Calculated properties

Q: What does DFT-r2SCAN give for an O atom (neighbours Ga at 1.97 Å (which has 5 O), Ga at 2.01 Å (4 O), Zn at 2.03 Å (5 O), In at 2.14 Å (6 O); 2.66 Å from the defect) at an O vacancy (charge +1; the missing O was bonded to 1 In and 2 Ga; nearest metals Ga at 1.8 Å, Ga at 1.8 Å, In at 2.5 Å, Ga at 3.0 Å and Zn at 3.2 Å) in amorphous In-Ga-Zn oxide (In:Ga:Zn = 1:3:2) (remark: a learned potential made the glass; this form is never the stable one in HSE06)?
A: The s-channel spin population in the atom's projector augmented-wave sphere is 0.004 electrons and the p-projected spin density integrated over the atomic PAW sphere is 0.049 electrons.

Task: estimate the LAK on r2SCAN geometries result for an O atom (neighbours Zn at 1.88 Å (which has 3 O), Zn at 1.94 Å (4 O), In at 2.12 Å (4 O); 2.99 Å from the defect) at an O vacancy (charge +1; the missing O was bonded to 3 In; nearest metals In at 2.2 Å, In at 2.3 Å, In at 3.0 Å, Zn at 3.2 Å and In at 3.7 Å) in amorphous InGaZnO4 of low density (4.75 g/cm³) (remark: a learned potential made the glass; this form is never the stable one in HSE06).
Answer: s-channel spin population in the atom's projector augmented-wave sphere 0.008 electrons and p-projected spin density integrated over the atomic PAW sphere 0.040 electrons

Task: estimate the HSE06 on r2SCAN geometries result for an In atom (neighbours O at 2.03, 2.08, 2.09 and 2.54 Å; nearest metal Ga at 3.05 Å; 1.94 Å from the defect) with the most spin in its sphere at an O vacancy (charge +1; the missing O was bonded to 2 In and 2 Zn; nearest metals In at 1.9 Å, Zn at 2.2 Å, In at 2.3 Å, Zn at 2.6 Å and In at 3.4 Å) in amorphous indium gallium zinc oxide with an atomic ratio of In:Ga:Zn = 4:2:3 (remark: a learned potential made the glass; this form is never the stable one in HSE06).
Answer: s-channel spin population in the atom's projector augmented-wave sphere 0.093 electrons, p-projected spin density integrated over the atomic PAW sphere 0.072 electrons and net spin of d character in the atom's projector augmented-wave sphere 0.007 electrons

Q: What does LAK on r2SCAN geometries give for a Zn atom (neighbours O at 1.92, 1.92 and 2.00 Å; nearest metal Ga at 2.68 Å; 1.82 Å from the defect) at an O vacancy (charge +1; the missing O was bonded to 1 Ga and 2 Zn; nearest metals Ga at 1.6 Å, Zn at 1.8 Å, Zn at 2.3 Å, Ga at 3.1 Å and Ga at 3.5 Å) in a-GaZnO (Ga:Zn = 1:1) (remark: a learned potential made the glass; this form is never the stable one in HSE06)?
A: The s-channel spin population in the atom's projector augmented-wave sphere is 0.017 electrons, the p-projected spin density integrated over the atomic PAW sphere is 0.040 electrons and the net spin of d character in the atom's projector augmented-wave sphere is 0.022 electrons.

Q: What does HSE06 on r2SCAN geometries give for an O atom (neighbours Ga at 1.95 Å (which has 5 O), Zn at 1.99 Å (3 O), Zn at 2.10 Å (6 O), Zn at 2.25 Å (5 O); 3.06 Å from the defect) at an O vacancy holding one H (charge 0; as H on metal; the missing O was bonded to 2 In and 2 Zn; nearest metals Zn at 1.9 Å, In at 2.1 Å, In at 2.3 Å, Zn at 2.4 Å and Ga at 2.7 Å) in amorphous indium gallium zinc oxide with an atomic ratio of In:Ga:Zn = 2:1:2 (remark: a learned potential made the glass; it may ionize in a larger cell; this form is never the stable one in HSE06)?
A: The s-channel spin population in the atom's projector augmented-wave sphere is 0.009 electrons and the p-projected spin density integrated over the atomic PAW sphere is 0.085 electrons.

Task: estimate the DFT-r2SCAN result for an O atom (neighbours In at 2.10 Å (which has 5 O), Zn at 2.11 Å (4 O), In at 2.17 Å (6 O), In at 2.25 Å (5 O); 2.44 Å from the defect) at an O vacancy holding two H (charge +1; as two H on metals; the missing O was bonded to 2 In and 1 Zn; nearest metals Zn at 1.8 Å, In at 2.1 Å, In at 2.2 Å, In at 3.2 Å and In at 3.4 Å) in a-InZnO (In:Zn = 1:1) (remark: a learned potential made the glass; the structure isn't a minimum in HSE06; this form is never the stable one in HSE06).
Answer: s-channel spin population in the atom's projector augmented-wave sphere 0.002 electrons and p-projected spin density integrated over the atomic PAW sphere 0.065 electrons

Q: What does LAK on r2SCAN geometries give for a Ga atom (neighbours O at 1.86, 1.87 and 1.87 Å; nearest metal Ga at 2.94 Å; 1.53 Å from the defect) with the most spin in its sphere at an O vacancy (charge +1; the missing O was bonded to 2 Ga and 1 Zn; nearest metals Ga at 1.5 Å, Zn at 2.3 Å, Ga at 2.4 Å, Ga at 3.0 Å and Zn at 3.5 Å) in a-GaZnO (Ga:Zn = 5:1) (remark: a learned potential made the glass; this form is never the stable one in HSE06)?
A: The s-channel spin population in the atom's projector augmented-wave sphere is 0.148 electrons, the p-projected spin density integrated over the atomic PAW sphere is 0.134 electrons and the net spin of d character in the atom's projector augmented-wave sphere is -0.001 electrons.

Task: estimate the LAK on r2SCAN geometries result for an In atom (neighbours O at 2.04, 2.06 and 2.07 Å; nearest metal Zn at 3.09 Å; 1.73 Å from the defect) with the most spin in its sphere at an O vacancy (charge +1; the missing O was bonded to 1 In and 2 Zn; nearest metals In at 1.7 Å, Zn at 2.1 Å, Zn at 2.7 Å, In at 3.6 Å and In at 3.6 Å) in amorphous In-Zn oxide (In:Zn = 5:1) (remark: a learned potential made the glass; this form is never the stable one in HSE06).
Answer: s-channel spin population in the atom's projector augmented-wave sphere 0.119 electrons, p-projected spin density integrated over the atomic PAW sphere 0.110 electrons and net spin of d character in the atom's projector augmented-wave sphere -0.005 electrons

Task: estimate the LAK on r2SCAN geometries result for a Ga atom (neighbours O at 1.81, 1.82 and 1.83 Å; nearest metal Ga at 2.71 Å; 1.75 Å from the defect) at an O vacancy (charge +1; the missing O was bonded to 1 In and 2 Ga; nearest metals Ga at 1.7 Å, Ga at 1.7 Å, In at 2.6 Å, In at 3.6 Å and In at 3.9 Å) in a-InGaO (In:Ga = 1:1) (remark: a learned potential made the glass; this form is never the stable one in HSE06).
Answer: s-channel spin population in the atom's projector augmented-wave sphere 0.032 electrons, p-projected spin density integrated over the atomic PAW sphere 0.070 electrons and net spin of d character in the atom's projector augmented-wave sphere 0.017 electrons

Task: estimate the LAK on r2SCAN geometries result for an H atom (neighbours Ga at 1.62 Å (which has 3 O), In at 2.01 Å (4 O); nearest O at 2.51 and 2.69 Å) at an O vacancy holding one H (charge 0; as H on metal; the missing O was bonded to 1 In, 1 Ga and 1 Zn; nearest metals Ga at 1.8 Å, In at 2.1 Å, Zn at 2.5 Å, Ga at 2.9 Å and Zn at 3.1 Å) in amorphous indium gallium zinc oxide with an atomic ratio of In:Ga:Zn = 1:2:1 (remark: a learned potential made the glass; it may ionize in a larger cell; this form is never the stable one in HSE06).
Answer: s-channel spin population in the atom's projector augmented-wave sphere 0.011 electrons

Task: estimate the DFT-r2SCAN result for a Ga atom (neighbours O at 1.90, 1.92, 1.94 and 2.07 Å; nearest metal Ga at 2.84 Å; 1.86 Å from the defect) with the most spin in its sphere at an O vacancy (charge +1; the missing O was bonded to 3 In and 1 Ga; nearest metals Ga at 1.9 Å, In at 2.3 Å, In at 2.6 Å, In at 2.6 Å and Ga at 3.2 Å) in amorphous indium gallium zinc oxide with an atomic ratio of In:Ga:Zn = 1:4:1 (remark: a learned potential made the glass; this form is never the stable one in HSE06).
Answer: s-channel spin population in the atom's projector augmented-wave sphere 0.071 electrons, p-projected spin density integrated over the atomic PAW sphere 0.059 electrons and net spin of d character in the atom's projector augmented-wave sphere 0.008 electrons

Task: estimate the DFT-r2SCAN result for a Zn atom (neighbours O at 1.93, 1.95, 2.01 and 2.07 Å; nearest metal Zn at 3.09 Å; 4.46 Å from the defect) at an O vacancy (charge +1; the missing O was bonded to 1 In, 1 Ga and 2 Zn; nearest metals Ga at 1.8 Å, In at 2.0 Å, Zn at 2.1 Å, Zn at 2.1 Å and Zn at 3.5 Å) in amorphous indium gallium zinc oxide with an atomic ratio of In:Ga:Zn = 1:3:6 (remark: a learned potential made the glass; this form is never the stable one in HSE06).
Answer: s-channel spin population in the atom's projector augmented-wave sphere 0.003 electrons, p-projected spin density integrated over the atomic PAW sphere 0.004 electrons and net spin of d character in the atom's projector augmented-wave sphere 0.002 electrons